Formula	Space group	System	Method	Remark	Result
amorphous HfO₂ film surface with an areal OH density of 6.7/nm²	-	reaction C4H10O3P* + H2O → BuPO3H2 + OH* at a full inhibitor layer of butylphosphonic acid (bound by BuPO3H2 + OH* → PC4H10O3* + H2O; 3.3 per nm²), 1.19 nm² cell, gas at 10 Pa	transition-state theory on HSE06-D3(BJ)//r²SCAN+rVV10	r2SCAN+rVV10 missed its lab check on layers' densities and losses; one patch of a glass that a learned potential made	Ea for desorption of the gaseous product (Arrhenius, 250 °C) 2.26 eV; lg(k_des/s⁻¹) for gaseous product desorption, T = 250 °C -0.4
α-cristobalite SiO₂(101) with single silanols (one OH per surface Si) at 4.9 per nm²	-	reaction O-SiH(NMe2)2* + N2O → O-Si(NMe2)2(OH)* + N2 (oxidant's insertion; following O-H* + SiH(NMe2)3 → O-SiH(NMe2)2* + HNMe2; the grafted Si is bonded to one O of the surface), 1.63 nm² cell	RPBE//r²SCAN+rVV10	not checked against measurements	E_ads before reaction (negative = bound) 0.15 eV; E(separated products) − E(separated reactants) -3.64 eV; E_rxn at the most stable site found (separated products vs. separated reactants) -3.70 eV; reaction energy from separated reactants to adsorbed products, before desorption -3.54 eV; product desorption energy -0.09 eV
CH₃CH(CH₃)OH/Mo(110) adsorption system	-	-	r²SCAN+rVV10//rev-vdW-DF2	the same calculation in rev-vdW-DF2 missed its lab check on binding energies	harmonic ΔG_ads at 200 °C, 10 Pa 0.07 eV; harmonic ΔG_ads at 300 °C, 10 Pa 0.32 eV; harmonic ΔG_ads at 400 °C, 10 Pa 0.57 eV
monoclinic IGZO	P2/m	defect pair of a H interstitial defect and interstitial O, with its cations ordered, net spin 1 μB at charge +2 and 0 μB at charge +1, in a metastable form at charge +1	DD-r²SCAN	the pair isn't bound at some charges; one vibration describes it poorly; from an extrapolated curve; such barriers missed their lab check, and real ones can be far lower	Marcus barrier for electron capture in charge state +2 0.38 eV; classical activation energy for hole capture at charge +1, from the CC diagram 0.05 eV; Marcus hole-capture barrier, q = +1 0.03 eV
Pca2_1 ZrO₂ (011) slab in vacuum (8 cation layers)	-	polar axis c, at -1.5% biaxial strain, bare, faces named by its polarization as cut	r²SCAN+rVV10	not checked against measurements; the film left that phase as it relaxed, and what it became depends on the search	average metal–oxygen bond distance for O bonded to 3 cations at the positively poled surface 2.14 Å; mean Bader charge qB of μ_3-O at the surface on the positive side of the polarization -1.32 e
fully strained (unrelaxed in-plane) epitaxial Cu layer on Ni(110)	-	1 monolayer	r²SCAN+rVV10	the program warned about an electronic state	electronic work function (EWF) 4.58 eV; minimum interatomic distance between the first monolayer and substrate Ni 2.45 Å; Bader charge per atom in the first layer 0.02 e; unsigned Hirshfeld spin moment per atom in the outermost layer 0.03 μB; surface d-band center vs. EF, top layer -2.32 eV
gas-phase ion-pair formation e⁻ + SbCl2(OEt) → SbCl(OEt)⁺ + Cl⁻ + e⁻	-	-	r²SCAN-D4//ωB97X-D3(BJ)	not checked against measurements	0 K thermochemical threshold energy 7.50 eV
Al(N(CH₃)₂)Cl₂* → AlCl₂* + N(CH₃)₂* on IrAl(110) (mixed Al/Ir termination)	-	-	optB88-vdW//rev-vdW-DF2	the same calculation in rev-vdW-DF2 missed its lab check	activation energy (Ea) relative to the adsorbed reactant state 1.00 eV; transition-state energy referenced to the vapour-phase reactant -1.62 eV
gas-phase reaction [AlMe2Br]2 → 2 AlMe2Br	-	-	a collision-limit estimate on PBE0-D3(BJ)	not checked against measurements	log10 of the upper-bound first-order rate constant (s⁻¹) in the high-pressure limit at 200 °C 5.3; log10 of the upper-bound first-order rate constant (s⁻¹) in the high-pressure limit at 300 °C 7.6; log10 of the upper-bound first-order rate constant (s⁻¹) in the high-pressure limit at 400 °C 9.3
a single Cu adatom at a B step (with a triangular microfacet), with Ru in every second site of its edge, of Cu(111)	-	-	transition-state theory on RPBE with PBEsol's prefactor	the same calculation in r2SCAN+rVV10 missed its lab check on barriers; the added element's arrangement is assumed; the prefactor is assumed, and may be tenfold off; only a scale, as the barrier is under 3 kT	push-out rate per path for descending the step at 100 °C 9.4e+10 s⁻¹; push-out rate per path for descending the step at 250 °C 2.2e+11 s⁻¹; push-out rate per path for descending the step at 400 °C 3.6e+11 s⁻¹
isolated system of one neutral manganese atom and one neutral nickel atom	-	lowest electronic state found, the interaction energy over the bare nuclei's repulsion	scalar-relativistic r²SCAN	not checked against measurements	V(r)/[Z₁Z₂e²/(4πε₀r)] at a separation of 2 Å -0.000299
isolated system of one neutral boron atom and one neutral sodium atom	-	lowest electronic state found, positive if the Na end is positive	scalar-relativistic r²SCAN	-	dipole moment at R = 1.2 Å 5.72 D; dipole moment at R = 1.3 Å 5.68 D; dipole moment at R = 1.4 Å 5.64 D; dipole moment at R = 1.5 Å 5.61 D; dipole moment at R = 1.6 Å 5.63 D; dipole moment at R = 1.8 Å 5.89 D